DFT results

amorphous SiO₂ surface with 4.1 fluorine atoms per square nanometer, etch step (*O)2SiF2 + HCl(g) → (*O)SiClF2 + *OH (HCl breaking the Si-O back bond), at the Si atom initially bonded to two F (1.56, 1.58 Å) and two O (1.60, 1.61 Å), 1.61 Å bond cleaved, 1.45 nm² surface cell by transition-state theory on r2SCAN+rVV10 (remark: this method missed its lab check on barriers; one patch of a glass that a learned potential made; one site of one small amorphous model; the surface is metastable, as it has a lower form) -> log10 of the elementary-step rate per free surface site in s⁻¹ from the gas at p = 1 Torr and T = 25 °C -17.7, log10 of the elementary-step rate per free surface site in s⁻¹ from the gas at p = 1 Torr and T = 250 °C -9.1, log10 of the elementary-step rate per free surface site in s⁻¹ from the gas at p = 1 Torr and T = 600 °C -4.5, log₁₀ of the surface reaction rate constant k (s⁻¹) from the adsorbed state at 25 °C -13.0, log₁₀ of the surface reaction rate constant k (s⁻¹) from the adsorbed state at 250 °C -2.8, log₁₀ of the surface reaction rate constant k (s⁻¹) from the adsorbed state at 600 °C 2.6
hydroxylated alpha-Al₂O₃ (0001) carrying 15.3 × 10¹⁴ bridging OH/cm², band of the bend of OH bonded to two Al (mixed with the bend of OH bonded to two Al and Hf; the higher in wavenumber of 2 such; 5 modes per cell) at the reacting site after the step O-H* + HfI4 → O-HfI3* + HI, cell area 1.4 nm² by GGA-PBEsol (remark: such values missed their lab check in r2SCAN+rVV10; the product may have lower forms) -> harmonic freq. (intensity-weighted avg.) 870 cm⁻¹
amorphous InGaZnO4, Ga atom (bonded to 4 O; 3.24 Å from the defect) at interstitial H (charge +1; as a hydroxyl; nearest metals Ga at 2.4 Å, Ga at 2.5 Å, Zn at 2.7 Å, Ga at 3.0 Å and Ga at 3.1 Å) by HSE06 on r2SCAN geometries (remark: such values missed their lab check; a learned potential made the glass) -> quadrupole interaction constant C_Q of the ⁷¹Ga nucleus 11.0 MHz
Ir on Al(100) in pseudomorphic registry by rev-vdW-DF2 (remark: the same calculation in r2SCAN+rVV10 missed its lab check on wetting) -> differential formation energy per atom of monolayer 1, unstrained bulk metal reference (wetting if negative) -0.10 eV, energy cost per atom of growing monolayer 2 from strain-free bulk metal 0.71 eV, energy cost per atom of growing monolayer 3 from strain-free bulk metal -0.10 eV, areal energy cost of depositing the first monolayer from the bulk metal (negative if favorable) -0.19 J/m2, monolayer binding energy per adatom, relative to atoms in vacuum, for the first ML (> 0 if bound) 7.80 eV, energy of the substrate-capped first monolayer relative to the uncapped overlayer, per film atom -1.44 eV
GaF₃(01-12) slab at its fivefold-coordinated site, reaction Ga* + 3 F* + 3 SiI4(g) → Ga vacancy + GaI3(g) + 3 SiFI3(g) at a top Ga atom (originally bonded to 5 F), 2.01 nm² surface cell by r2SCAN+rVV10 (remark: this method missed its lab check on which materials etch) -> overall energy of reaction per atom etched 1.32 eV
IrH₂Cl⁺ formation from gas-phase IrH₂Cl₂ (e⁻ + IrH₂Cl₂ → IrH₂Cl⁺ + Cl + 2e⁻) by B2GP-PLYP-D3(BJ)//ωB97X-D3(BJ) (remark: not checked against measurements) -> thermochemical threshold at 0 K 12.46 eV
rutile-type TiO₂–HfO₂ superlattice with (001) interfaces, 2/2 periodicity in cation planes, lattice fixed at its zero-stress parameters, space group P-421m, directions as in ideal rutile with a ≤ b, single domain at T = 0 K by DFT-LDA (remark: the same calculation in r2SCAN+rVV10 missed its lab check; functionals give different space groups; undoped rutile TiO2 comes out much too soft) -> average static permittivity ⟨εs⟩ 100, static permittivity ε⊥ perpendicular to the layers 54.3, static κ along the a axis 123, b-axis static dielectric constant 123, static relative permittivity along the c axis 54.3
gas-phase dissociative ionization e⁻ + HfCp2Me2 → HfCp2Me⁺ + CH3 + 2 e⁻ by PBE0-D3(BJ)//ωB97X-D3(BJ) (remark: not checked against measurements) -> thermochemical threshold at 0 K 8.39 eV
AlMe3 adsorbed on β-Si3N4(0001) with 6.0 NH2 and 6.0 NH per nm², coverage 0.67 × 10¹⁴ cm⁻², molecular state by CCSD(T)-corrected RPA+rSE//r2SCAN+rVV10 (remark: not checked against measurements; counts from the monomer, though the vapour can be largely dimers) -> adsorbate binding energy Eb (more negative = stronger binding) -1.39 eV
hydroxylated m-ZrO₂(-111) slab carrying 4.5 bridging OH per nm², Hf(NO3)4 adsorbed, 1.33 nm² supercell by transition-state theory on ωB97M-V//r2SCAN+rVV10 (remark: not checked against measurements; includes a rearrangement of the surface; the adsorbed molecule has a nearly broken bond) -> Arrhenius Ea for molecular desorption at 250 °C 3.84 eV, log10 of the molecular desorption rate constant in s⁻¹ at 150 °C -25.9, log10 of the molecular desorption rate constant in s⁻¹ at 250 °C -17.1, log10 of the molecular desorption rate constant in s⁻¹ at 350 °C -11.2, log10 of the molecular desorption rate constant in s⁻¹ at 450 °C -6.9
I-loss channel forming CFCl⁻ in DEA to gaseous CFClI by PBE0-D3(BJ)//ωB97X-D3(BJ) (remark: not checked against measurements) -> thermochemical threshold at 0 K 0.38 eV
restructured a-HfO₂ with F after substituting 2 F for each of 0.8 O atoms per nm², 1.20 nm² surface cell by r2SCAN+rVV10 (remark: from a provisional projection; one patch of a glass that a learned potential made) -> ICOHP before modification, averaged over the intact back bonds to the F and O neighbors of surface Hf that goes on to bind 2 added F -4.58 eV, bond-averaged ICOHP after surface treatment for the surviving backbonds to F and O of a surface Hf atom with 2 newly attached F -4.56 eV
H atom transfer from adsorbed CH₂CH to the Si-terminated NbSi₂(10-12) surface, leaving C₂H₂* by harmonic transition-state theory on rev-vdW-DF2 (remark: this method missed its lab check on barriers; the barrier may be far too high, as the path may not begin at the reactant's lowest pose) -> log10 kf(200 °C) in s⁻¹ 7.2, log10 kf(300 °C) in s⁻¹ 8.1, log10 kf(400 °C) in s⁻¹ 8.8, log10 of the reverse rate coefficient in s⁻¹ per surface site at 300 °C, for unit coverages of the reacting species 6.6
gas-phase dissociation GaCl(OEt)⁺ → GaCl + OEt⁺ (rearranged) by ωB97M-V//ωB97X-D3(BJ) (remark: not checked against measurements) -> ΔE_diss(0 K) 0.08 eV
Σ5 (310)[001] symmetric tilt grain boundary in rock-salt HfN by PBEsol + Landauer transport (remark: the same calculation in r2SCAN missed its lab check on pure metals' clean boundaries; a lower structure may exist) -> resistance–area product (RA) 1.81 fΩ m², ⟨R⟩, average electron reflection probability 66.8 %, Landauer conductance per unit area 0.3686 ×10¹⁵ S/m²
Ta(CH₃O)₅/Al₃Ta(110) (Al termination, CH₃ precoverage 7.5 nm⁻²), surface cell area 1.86 nm² by rev-vdW-DF2 -> adsorption-induced work function shift Δφ -0.10 eV, ω_max of the adsorbate (harmonic) 2985 cm⁻¹